Calculated properties

r²SCAN gives AlMn<sub>4</sub>V<sub>3</sub> in Pmmm a shear modulus of 84 GPa and a Young's modulus of 196 GPa.
r²SCAN gives KN<sub>2</sub>O<sub>2</sub>Zr<sub>3</sub> in P-3m1 a shear modulus of 104 GPa and a Young's modulus of 259 GPa.
r²SCAN gives Ti4Au4C3 in R-3m a shear modulus of 81 GPa and a Young's modulus of 210 GPa.
r2SCAN+rVV10 gives As<sub>2</sub>Cd<sub>2</sub>Li<sub>8</sub>Se<sub>3</sub> in R-3m a shear modulus of 29 GPa and a Young's modulus of 71 GPa.
r²SCAN predicts that Ta2WZn2 in I4/mmm has a shear modulus of 36 GPa and a Young's modulus of 102 GPa.
r2SCAN+D4 gives As<sub>5</sub>H<sub>4</sub>La<sub>6</sub>N<sub>2</sub> in C2/m a shear modulus of 20 GPa and a Young's modulus of 52 GPa.
r²SCAN gives As<sub>2</sub>CaMg<sub>2</sub> in P-3m1 a shear modulus of 41 GPa and a Young's modulus of 98 GPa.
r²SCAN gives CsISn<sub>15</sub>Te<sub>15</sub> in P1 a shear modulus of 13 GPa and a Young's modulus of 32 GPa.
r²SCAN gives Zr2Si3 in Pmma a shear modulus of 101 GPa and a Young's modulus of 244 GPa.
r2SCAN+U predicts that Rb2Ra2Mn3TeO12 in P-3m1 has a shear modulus of 21 GPa and a Young's modulus of 56 GPa.
r²SCAN predicts that AlGa<sub>2</sub>Sc in P-3m1 has a shear modulus of 59 GPa and a Young's modulus of 145 GPa.
r2SCAN+rVV10 predicts that AgCsHfSe<sub>2</sub>Te in Cmcm has a shear modulus of 14 GPa and a Young's modulus of 38 GPa.
r²SCAN gives AlPt<sub>5</sub>Ta in P4/mmm a shear modulus of 104 GPa and a Young's modulus of 272 GPa.
r²SCAN gives Co<sub>9</sub>Fe<sub>2</sub>Ru in P-3m1 a shear modulus of 73 GPa and a Young's modulus of 196 GPa.
r²SCAN predicts that C<sub>3</sub>Ta<sub>2</sub>W in P6<sub>3</sub>/mmc has a shear modulus of 215 GPa and a Young's modulus of 536 GPa.
r²SCAN gives Y6ScMg22 in R3m a shear modulus of 21 GPa and a Young's modulus of 54 GPa.
r²SCAN predicts that ReCu3As2Se2 in Cmm2, No. 35 has a shear modulus of 27 GPa and a Young's modulus of 68 GPa.
r²SCAN predicts that O<sub>5</sub>Ta<sub>2</sub> in C222<sub>1</sub> has a shear modulus of 101 GPa and a Young's modulus of 260 GPa. In experiments on O5Ta2 (phase not stated), the shear modulus is 58 GPa (effective C44 of textured sputtered film, surface acoustic waves) and the Young's modulus is 133 GPa (film, dual ion beam sputtered).
r²SCAN predicts that Re<sub>4</sub>Ta<sub>2</sub>TiW<sub>3</sub> in R-3m has a shear modulus of 153 GPa and a Young's modulus of 392 GPa.
r2SCAN+rVV10 predicts that SrHf(BO3)2 in R-3c has a shear modulus of 43 GPa and a Young's modulus of 115 GPa.
r2SCAN+rVV10 predicts that Bi<sub>2</sub>Ga<sub>2</sub>Sn in I4/mmm has a shear modulus of 12 GPa and a Young's modulus of 33 GPa.
r2SCAN+rVV10 predicts that CaPtTe<sub>8</sub>Y<sub>8</sub> in R-3 has a shear modulus of 34 GPa and a Young's modulus of 85 GPa.
GGA-PBEsol gives GaIn<sub>3</sub>Ni<sub>4</sub>Ta<sub>4</sub> in P-43m a shear modulus of 86 GPa and a Young's modulus of 220 GPa.
r2SCAN+rVV10 gives LuBiS3 in Pnma a shear modulus of 30 GPa and a Young's modulus of 79 GPa.
r²SCAN gives Nd2CuInS5 in Pnma a shear modulus of 41 GPa and a Young's modulus of 106 GPa.
r²SCAN predicts that CuIr15O36 in P2/m has a shear modulus of 62 GPa and a Young's modulus of 166 GPa.
r²SCAN gives PtSO4 in Im-3m a shear modulus of 13 GPa and a Young's modulus of 36 GPa.
r²SCAN gives TlVO3 in P-1 a shear modulus of 11 GPa and a Young's modulus of 28 GPa.
r²SCAN predicts that N<sub>2</sub>SiZn in P-4m2 has a shear modulus of 126 GPa and a Young's modulus of 318 GPa.
r²SCAN gives LiLu2I3 in I4/mmm a shear modulus of 15 GPa and a Young's modulus of 37 GPa.
r²SCAN predicts that Ti29TaN31 in P3m1 has a shear modulus of 196 GPa and a Young's modulus of 481 GPa.
r²SCAN gives BaH<sub>4</sub>Sr in P4/mmm a shear modulus of 22 GPa and a Young's modulus of 53 GPa.